{"formula": "the reaction CHOH* → COH* + H* on Al-terminated Ni2Al3(10-11)", "xc": "optB88-vdW//rev-vdW-DF2", "remark": "not checked against measurements", "energy change of the surface reaction, each species adsorbed on its own [eV]": 0.07}
{"formula": "hydroxylated α-cristobalite SiO2(101) (single silanols, 4.9 OH/nm²)", "case": "band of the Si-O stretch of OH bonded to Hf and Si (mixed with the bend of OH bonded to Si; motion of the slab's own bonds; one mode per cell) at the reacting site after the step O-HfCl3* + Me2NNH2 → O-HfCl2(NHNMe2)* + HCl (earlier: HfCl4 binds at O-H and loses Cl as HCl), 1.6 nm² surface cell", "xc": "rev-vdW-DF2", "remark": "the product may have lower forms", "average length of the stretching bonds [angstrom]": 1.678}
{"formula": "indium gallium zinc oxide InGaZnO4", "sg": "P2/m", "case": "complex formed by a Li substitutional on Zn and a Li substitutional on Zn (Li_Zn–Li_Zn), ordered cations, spin moment of 1 μB in the +1 charge state and 0 μB in the 0 charge state", "xc": "DD-r2SCAN", "(+/0) CTL above the VBM [eV]": 1.09, "donor ionization energy (+/0) [eV]": 2.99}
{"formula": "wurtzite GaN", "sg": "P63mc", "case": "P on N's site next to S on N's site, charge +1, C1 symmetry, local vibrational mode: the highest of 3, in a phonon gap", "xc": "r2SCAN", "remark": "its lab check passed, but had no case like this", "mode frequency (harmonic) [cm-1]": 498}
{"formula": "Ge atom dissolved interstitially in amorphous MoN", "case": "seeded in the largest open-volume sites and relaxed, site-averaged", "xc": "RPBE on r2SCAN geometries", "remark": "not checked against measurements; a learned potential made the glass; an estimate, as the glass settled further at some sites", "solution energy referenced to bulk Ge [eV]": 1.32}
{"formula": "face-centered cubic Co", "case": "Pt at a substitutional site (Pt_Co)", "xc": "PBEsol", "local magnetic moment on the solute atom [μB]": 0.3, "total magnetization change on defect formation [μB]": -1.5}
{"formula": "fluorinated (0001)-oriented alpha-phase Al2O3, fluorine areal density 15.3×10¹⁴ cm⁻²", "case": "ligand transfer F* + SiCl4 → Cl* + SiFCl3, which hands Cl to a top Al atom (originally bonded to 3 O and 3 F; already with 2 Cl in place of as many F), 1.37 nm² supercell", "xc": "HSE06-D3(BJ)//r2SCAN+rVV10", "remark": "not checked against measurements; a state may be metastable", "reaction energy from the separated reactants to the separated products, in the surface's lowest form found [eV]": 0.76}
{"formula": "a-Ga-Zn-O (cation ratio Ga:Zn = 1:2)", "case": "O atom (bonded to 1 Ga and 3 Zn; 2.93 Å from the defect) at an O vacancy (charge +2; the missing O was bonded to 2 Ga and 2 Zn; nearest metals Zn at 2.1 Å, Ga at 2.2 Å, Ga at 2.5 Å, Zn at 2.6 Å and Zn at 3.1 Å)", "xc": "r2SCAN", "remark": "not checked against measurements; a learned potential made the glass; includes a lasting rearrangement of the glass; without the cell's charged background, about 0.2 eV higher per unit of positive charge; with the core hole its sign may differ", "ΔEB(O 1s, initial state) with respect to the pristine-film O average [eV]": 0.01, "initial-state ΔBE(O 1s) vs. the same atom without the defect [eV]": -0.10}
{"formula": "amorphous 1:2:1 indium-gallium-zinc oxide", "case": "O atom (bonded to 2 Ga and 1 Zn; 3.63 Å from the defect) at interstitial H (charge -1; as a hydroxyl; nearest metals In at 2.5 Å, Zn at 2.6 Å, In at 2.7 Å, In at 2.7 Å and Zn at 2.8 Å)", "xc": "r2SCAN", "remark": "such values missed their lab check; a learned potential made the glass; it may ionize in a larger cell; metals trap two of the electrons, and in HSE06 such forms are almost never as stable as charge +1; includes a lasting rearrangement of the glass", "nuclear quadrupole coupling constant C_Q of ¹⁷O [MHz]": 5.03, "EFG tensor asymmetry": 0.46}
{"formula": "a free-standing (101) film of 6 cation layers cut from anatase (I41/amd) TiO2", "case": "2×1 cell, bare, doped with 2 Sm for Ti and 1 O vacancy per 39 Å² cell, dopants in the outermost cation layer", "xc": "r2SCAN on r2SCAN+rVV10 geometries", "remark": "not checked against measurements", "solution energy (taking up bixbyite Sm2O3 and giving off rutile TiO2) [eV per Sm]": 0.563, "change in the vacuum level difference across the slab relative to the undoped slab (surface closer to the dopants minus surface farther away) [eV]": -1.55}
{"formula": "the reaction CH3OH* → CH2OH* + H* on Ru(0001) precovered with 1.3 dmpd per nm²", "case": "1.59 nm² cell, dmpd: 2,4-dimethylpentadienyl", "xc": "RPBE//rev-vdW-DF2", "forward barrier Ea,fwd, referenced to the adsorbed reactant [eV]": 0.87, "activation barrier for the back reaction starting from separately adsorbed products [eV]": 0.81}
{"formula": "a-In-Zn-O (cation ratio In:Zn = 1:5)", "case": "O atom (bonded to 4 Zn at 1.95 to 2.05 Å), quenched, defect-free, sample ID 5", "xc": "HSE06 on r2SCAN geometries", "remark": "such values missed their lab check; a learned potential made the glass", "nuclear quadrupole coupling constant C_Q of ¹⁷O [MHz]": -2.06}